{"compound": "titanium diboride (TiB2)", "space_group": "P6/mmm, #191", "system": "bound O–vacancy pair, with the vacancy on the Ti site,, O coordination: 2 B, incl. E_f(V_Ti) vs. elemental Ti, O source: H2O, H2 released", "method": "r2SCAN", "remark": "not checked against measurements", "solution energy without ZPE correction [eV]": 8.12, "ZPE-corrected solution energy [eV]": 7.92}
{"compound": "OsAl", "space_group": "Pm-3m, #221", "system": "interstitial C atom, lowest-energy site, C coordinated by 2 Al and 4 Os, C from CH4 with H2 as by-product", "method": "r2SCAN", "remark": "not checked against measurements", "solution energy without ZPE correction [eV]": 2.91, "ZPE-corrected solution energy [eV]": 2.37}
{"compound": "tantalum carbide (TaC)", "space_group": "Fm-3m, #225", "system": "interstitial Cu atom", "method": "PBEsol on r2SCAN geometries", "remark": "not checked against measurements", "dissolution energy of Cu, referenced to bulk Cu [eV]": 6.37}
{"compound": "trinickel silicide (Ni3Si)", "space_group": "Pm-3m, #221", "system": "bound O–vacancy pair, with the vacancy on the Si site,, O neighboring 4 Ni, incl. Si vacancy formation, μ_O from O2(g), μ_Si from pure Si", "method": "r2SCAN", "remark": "not checked against measurements", "solution energy without ZPE correction [eV]": 3.27, "ZPE-corrected solution energy [eV]": 3.29}
{"compound": "copper dialuminide (CuAl2)", "space_group": "I4/mcm, #140", "system": "substitutional Zn impurity at the Cu site", "method": "optB86b-vdW on r2SCAN geometries", "remark": "not checked against measurements", "Zn impurity formation energy, referenced to bulk Zn and bulk Cu [eV]": 0.54}
{"compound": "amorphous Si36N22C28H54 (SiCN:H, [H] = 39 at.%)", "system": "one CO2 molecule, at the minimum-energy site of one simulation cell, centre 2.77 Å from the closest atom of the guest-free glass, closest contact O···H = 2.52 Å", "method": "rev-vdW-DF2 on r2SCAN+rVV10 geometries", "remark": "not checked against measurements; the glass is a bond-switching model; for the intact gas, which may also react with the glass", "solution energy E_sol (gas-phase reference, negative = bound) [eV]": -0.42}
{"compound": "amorphous SiO2 with one OH group to six Si (modelled as Si36O75H6)", "system": "one HF molecule, at one cell's lowest site, centred 2.55 Å from the nearest atom of the undisturbed glass, closest contact H to O 1.59 Å", "method": "rev-vdW-DF2 on r2SCAN+rVV10 geometries", "remark": "not checked against measurements; the glass is a bond-switching model", "solution energy E_sol (gas-phase reference, negative = bound) [eV]": -0.55}
{"compound": "niobium (Nb)", "space_group": "Im-3m, #229", "system": "O at a vacancy trap site, O coordinated by 5 Nb, vacancy formation energy included, O from H2O releasing H2", "method": "PBEsol on rescaled r2SCAN geometries", "remark": "not checked against measurements", "solution energy without ZPE correction [eV]": 0.68, "impurity solution energy after r2SCAN zero-point correction [eV]": 0.45}
{"compound": "ruthenium aluminide (RuAl)", "space_group": "Pm-3m, #221", "system": "substitutional Mg impurity at the Al site", "method": "optB86b-vdW on r2SCAN geometries", "remark": "not checked against measurements", "Mg impurity formation energy, referenced to bulk Mg and bulk Al [eV]": 1.76}
{"compound": "densified amorphous SiO2 network", "system": "one HCl molecule, at the minimum-energy site of one simulation cell, centre 2.73 Å from the closest atom of the guest-free glass, closest contact H···O = 1.70 Å", "method": "r2SCAN on r2SCAN+rVV10 geometries", "remark": "not checked against measurements; the glass is a bond-switching model; for the intact gas, which may also react with the glass", "solution energy E_sol (gas-phase reference, negative = bound) [eV]": 0.24}
{"compound": "single interstitial Rh atom in a-SiO2", "system": "defect charge +3, EF at mid-gap, mean over cells (lowest-energy site in each)", "method": "DD-PBE0 on r2SCAN geometries", "remark": "not checked against measurements; a learned potential made the glass", "solution energy referenced to the isolated Rh atom [eV]": 4.53}
{"compound": "an extra K atom in amorphous silicon oxycarbide with 9% C and no H", "system": "charge +1, Fermi level at mid-gap, mean over cells' lowest sites", "method": "r2SCAN+rVV10 on r2SCAN geometries", "remark": "not checked against measurements; the glass is a bond-switching model", "E_sol (ref. bulk K) [eV]": -2.55, "solution energy referenced to the isolated K atom [eV]": -3.47}
{"compound": "W", "space_group": "Im-3m", "system": "interstitial F, most stable site, F next to 4 W, F taken from HF with release of H2", "method": "PBEsol on rescaled r2SCAN geometries", "remark": "not checked against measurements", "solution energy without ZPE correction [eV]": 5.72, "impurity solution energy after r2SCAN zero-point correction [eV]": 5.71}
{"compound": "extra ruthenium atom in amorphous SiO2 with an OH content of one group per six Si atoms", "system": "defect charge +2, EF at mid-gap, mean over cells (lowest-energy site in each)", "method": "DD-PBE0 on r2SCAN geometries", "remark": "not checked against measurements; the glass is a bond-switching model", "solution energy referenced to the isolated Ru atom [eV]": -1.75}
{"compound": "HfB2", "space_group": "P6/mmm", "system": "Ru on Hf's site", "method": "optB86b-vdW on r2SCAN geometries", "remark": "not checked against measurements; may not be converged with the cell's size", "Ru impurity formation energy, referenced to bulk Ru and bulk Hf [eV]": 4.47}
{"compound": "diniobium nitride (Nb2N)", "space_group": "P-31m, #162", "system": "interstitial Ru atom", "method": "optB86b-vdW on r2SCAN geometries", "remark": "not checked against measurements; a lower, disordered structure isn't counted", "dissolution energy of Ru, referenced to bulk Ru [eV]": 5.84}
{"compound": "one excess Sb atom in hydrogenated a-SiCN at 39 at.% H", "system": "defect charge +3, EF at mid-gap, mean over cells (lowest-energy site in each)", "method": "r2SCAN", "remark": "not checked against measurements; the glass is a bond-switching model; the glass settled further in some cells", "E_sol (ref. bulk Sb) [eV]": 7.32, "solution energy referenced to the isolated Sb atom [eV]": 4.78}
{"compound": "V", "space_group": "Im-3m", "system": "H trapped at a vacancy, H next to 5 V, including the vacancy's formation, H taken from H2 gas", "method": "r2SCAN+rVV10 on rescaled r2SCAN geometries", "remark": "not checked against measurements; run without spin, though r2SCAN would give the crystal moments", "solution energy without ZPE correction [eV]": 1.86, "impurity solution energy after r2SCAN zero-point correction [eV]": 1.91}
{"compound": "single interstitial Mo atom in a-Zn2SiO4", "system": "charge state 0, averaged over the lowest-energy site in each cell", "method": "HSE06 on r2SCAN geometries", "remark": "not checked against measurements; a learned potential made the glass; charge or spin leaves the guest in some cells; an electronic state is unsure", "solution energy referenced to the isolated Mo atom [eV]": -2.74}
{"compound": "P-doped silica glass (PSG, atomic P/Si = 1/8, Si32P4O74 supercell)", "system": "one CO molecule, at the minimum-energy site of one simulation cell, centre 2.76 Å from the closest atom of the guest-free glass, closest contact C···O = 2.68 Å", "method": "rev-vdW-DF2 on r2SCAN+rVV10 geometries", "remark": "not checked against measurements; the glass is a bond-switching model", "solution energy E_sol (gas-phase reference, negative = bound) [eV]": -0.18}
{"compound": "titanium disilicide (TiSi2)", "space_group": "Fddd, #70", "system": "bound B–vacancy pair, with the vacancy on the Si site,, 3 Si and 3 Ti around B, counting Si vacancy formation relative to pure Si, B chemical potential set by its α-rhombohedral phase", "method": "PBEsol on rescaled r2SCAN geometries", "remark": "not checked against measurements", "solution energy without ZPE correction [eV]": 2.19}
{"compound": "iridium monosilicide (IrSi)", "space_group": "Pnma, #62", "system": "interstitial H atom, minimum-energy configuration, H uptake from H2 gas", "method": "PBEsol on rescaled r2SCAN geometries", "remark": "not checked against measurements", "solution energy without ZPE correction [eV]": 0.44, "impurity solution energy after r2SCAN zero-point correction [eV]": 0.43}
{"compound": "nickel monosilicide (NiSi)", "space_group": "Pnma, #62", "system": "substitutional Ge impurity at the Si site, chemical-potential range limited by precipitation of the pure elements or by vacancies forming spontaneously, without other compounds as competing phases", "method": "RPBE on r2SCAN geometries", "remark": "not checked against measurements", "solution energy of Ge under Ni-rich conditions, relative to bulk Ge [eV]": -0.44, "solution energy of Ge under Si-rich conditions, relative to bulk Ge [eV]": 0.48}
{"compound": "BPSG oxide with atomic ratios B/Si = 3/14 and P/Si = 2/14 (simulation cell Si28B6P4O75)", "system": "one Cl2 molecule, at the minimum-energy site of one simulation cell, centre 2.94 Å from the closest atom of the guest-free glass, closest contact Cl···O = 2.81 Å", "method": "r2SCAN on r2SCAN+rVV10 geometries", "remark": "not checked against measurements; the glass is a bond-switching model", "solution energy E_sol (gas-phase reference, negative = bound) [eV]": -0.08}